First-principles data

r2SCAN's bands fitted to HSE06's (with spin-orbit coupling) run on HgCl2 in Cmce, temperature: 600, bands: hse06, doping: 21 finished: Eg used (HSE06+SOC, < 0 for band overlap) = 4.05 eV
r2SCAN's bands fitted to HSE06's (with spin-orbit coupling) run on BaCeAs2 in R-3m, temperature: 600, bands: hse06, doping: 21 finished: Eg used (HSE06+SOC, < 0 for band overlap) = 0.92 eV
r2SCAN's bands fitted to HSE06's (with spin-orbit coupling) run on Ag3SbTe4 in I-42m, temperature: 300, bands: hse06, doping: 20 finished: Eg used (HSE06+SOC, < 0 for band overlap) = 0.02 eV
r2SCAN's bands fitted to HSE06's (with spin-orbit coupling) run on BaSe2 in C2/c, monoclinic, temperature: 600, bands: hse06, doping: 19 finished: Eg used (HSE06+SOC, < 0 for band overlap) = 1.58 eV
r2SCAN's bands fitted to HSE06's (with spin-orbit coupling) run on B6Sc2W in P6/mmm, hexagonal finished: Eg used (HSE06+SOC, < 0 for band overlap) = -1.13 eV
r2SCAN's bands fitted to HSE06's (with spin-orbit coupling) run on Bi2CdTe4 in R-3m, rhombohedral, temperature: 600, bands: hse06, doping: 19 finished: Eg used (HSE06+SOC, < 0 for band overlap) = 0.15 eV
r2SCAN's bands fitted to HSE06's (with spin-orbit coupling) run on NiHf2S4 in C2/m finished: Eg used (HSE06+SOC, < 0 for band overlap) = -0.41 eV
r2SCAN's bands fitted to HSE06's (with spin-orbit coupling) run on Si2W in C222, orthorhombic finished: Eg used (HSE06+SOC, < 0 for band overlap) = -0.05 eV
r2SCAN's bands fitted to HSE06's (with spin-orbit coupling) run on BiSb3Te6 in R-3m, rhombohedral, temperature: 600, bands: hse06, doping: 19 finished: Eg used (HSE06+SOC, < 0 for band overlap) = 0.14 eV
r2SCAN's bands fitted to HSE06's (with spin-orbit coupling) run on PtI2 in R-3, temperature: 600, bands: hse06, doping: 21 finished: Eg used (HSE06+SOC, < 0 for band overlap) = 1.52 eV
r2SCAN's bands fitted to HSE06's (with spin-orbit coupling) run on CoGeTe in P21/c, monoclinic finished: Eg used (HSE06+SOC, < 0 for band overlap) = 0.64 eV
r2SCAN's bands fitted to HSE06's (with spin-orbit coupling) run on Sn3Ge in I-42d, temperature: 300, bands: hse06, doping: 20 finished: Eg used (HSE06+SOC, < 0 for band overlap) = 0.02 eV